{"compound": "elemental lead (Pb)", "system": "(001)-cut slab, about 7 Å thick, with germanium in place of the outermost lead", "method": "DFT-PBEsol", "average nearest-neighbor distance ⟨dNN⟩ [Å]": 2.959, "z_max − z_min of the atomic positions [Å]": 3.268, "nearest-neighbour distance from a substitution site to the rest of the slab [Å]": 2.959}
{"compound": "HfTe8W", "space_group": "P422, tetragonal", "system": "(100) slab, 13.0 Å slab", "method": "DFT-PBEsol", "average nearest-neighbor distance ⟨dNN⟩ [Å]": 2.829, "film thickness measured between the outermost atomic centers [Å]": 10.56, "shortest interatomic distance d_min [Å]": 2.794}
{"compound": "AuLiSn2", "space_group": "P-3m1, trigonal", "system": "(10-10) slab, 7.5 Å slab", "method": "DFT-PBEsol", "average nearest-neighbor distance ⟨dNN⟩ [Å]": 2.690, "film thickness measured between the outermost atomic centers [Å]": 5.964, "shortest interatomic distance d_min [Å]": 2.663}
{"compound": "rock-salt TiN", "space_group": "Fm-3m", "system": "(110) surface, 6.0 Å film", "method": "DFT-PBE", "average nearest-neighbor distance ⟨dNN⟩ [Å]": 2.010, "film thickness measured between the outermost atomic centers [Å]": 4.436, "shortest interatomic distance d_min [Å]": 1.975}
{"compound": "ZnSiN2", "space_group": "R-3m", "system": "(11-20) surface, 5.7 Å film", "method": "DFT-PBE", "average nearest-neighbor distance ⟨dNN⟩ [Å]": 1.842, "film thickness measured between the outermost atomic centers [Å]": 4.635, "shortest interatomic distance d_min [Å]": 1.741}
{"compound": "HfTiS4", "space_group": "Pc", "system": "(010) surface, 6.2 Å film", "method": "DFT-PBE", "average nearest-neighbor distance ⟨dNN⟩ [Å]": 2.357, "film thickness measured between the outermost atomic centers [Å]": 5.514, "shortest interatomic distance d_min [Å]": 2.246}
{"compound": "AlAsNi2", "space_group": "Pmn2_1, orthorhombic", "system": "(100) slab, 5.3 Å slab", "method": "DFT-PBE", "average nearest-neighbor distance ⟨dNN⟩ [Å]": 2.356, "film thickness measured between the outermost atomic centers [Å]": 3.790, "shortest interatomic distance d_min [Å]": 2.328}
{"compound": "tetragonal FeTe", "space_group": "P4/nmm", "system": "sheet, 4 layers", "method": "PBE+D3(BJ)", "average nearest-neighbor distance ⟨dNN⟩ [Å]": 2.557, "z_max − z_min of the atomic positions [Å]": 22.55, "mean interlayer distance [Å]": 6.291}
{"compound": "elemental cadmium (Cd)", "system": "(111)-cut slab, about 13 Å thick, with tin in place of the outermost cadmium", "method": "DFT-PBEsol", "average nearest-neighbor distance ⟨dNN⟩ [Å]": 3.075}
{"compound": "In3AlP2As2", "space_group": "Cm", "system": "(010) surface, 4.1 Å film", "method": "DFT-PBEsol", "average nearest-neighbor distance ⟨dNN⟩ [Å]": 2.436, "film thickness measured between the outermost atomic centers [Å]": 3.102, "shortest interatomic distance d_min [Å]": 2.302}
{"compound": "NiSi", "system": "(001) film, about 11 Å thick, with Ge for the outermost Si", "method": "DFT-PBE", "average nearest-neighbor distance ⟨dNN⟩ [Å]": 2.294, "z_max − z_min of the atomic positions [Å]": 10.56, "nearest-neighbour distance from a substitution site to the rest of the slab [Å]": 2.397}
{"compound": "rock-salt thallium monobromide", "system": "(001) slab, 13.5 Å slab", "method": "DFT-PBE", "average nearest-neighbor distance ⟨dNN⟩ [Å]": 3.204, "film thickness measured between the outermost atomic centers [Å]": 10.08, "shortest interatomic distance d_min [Å]": 3.193}
{"compound": "WC-type tungsten mononitride", "system": "(11-20) slab, 8.5 Å slab", "method": "DFT-PBEsol", "average nearest-neighbor distance ⟨dNN⟩ [Å]": 2.119, "film thickness measured between the outermost atomic centers [Å]": 6.972, "shortest interatomic distance d_min [Å]": 2.080}
{"compound": "GePdTi", "space_group": "P-62m, hexagonal", "system": "(10-10) slab, 9.5 Å slab", "method": "DFT-PBEsol", "average nearest-neighbor distance ⟨dNN⟩ [Å]": 2.533, "film thickness measured between the outermost atomic centers [Å]": 8.155, "shortest interatomic distance d_min [Å]": 2.417}
{"compound": "lead sulphite (PbSO3)", "space_group": "Pnma, orthorhombic", "system": "(001) slab, 6.8 Å slab", "method": "DFT-PBEsol", "average nearest-neighbor distance ⟨dNN⟩ [Å]": 1.728, "film thickness measured between the outermost atomic centers [Å]": 6.274, "shortest interatomic distance d_min [Å]": 1.505}
{"compound": "orthorhombic zinc germanium dinitride", "space_group": "Pna2_1, orthorhombic", "system": "(100) slab, 13.5 Å slab", "method": "DFT (LDA)", "average nearest-neighbor distance ⟨dNN⟩ [Å]": 1.851, "film thickness measured between the outermost atomic centers [Å]": 11.92, "shortest interatomic distance d_min [Å]": 1.757}